Crystal & Symmetry & Method & Result \\
\hline
Ca3Pd20Si6 & Fm-3m, #225 & r2SCAN meta-GGA & mean Bader charge (Ca) 1.41 e; mean Bader charge (Pd) -0.48 e; mean Bader charge (Si) 0.88 e \\
C10H10AuN2O2S8 & P21/c, #14 & r2SCAN+rVV10 & daylight through a 10 nm film 75 %; width of hyperbolic range 0.19 eV; mean interband ε2 from 800 to 2500 nm 1.2 \\
MgHf5N6 & C2/m, #12 & r2SCAN meta-GGA & colour CIELAB (L*) 91; colour CIELAB (a*) -6; colour CIELAB (b*) 23; colour CIELAB (C*) 23 \\
FeSbF4 & C2/m & r2SCAN+U & distance to the next valence band of its spin 1.16 eV \\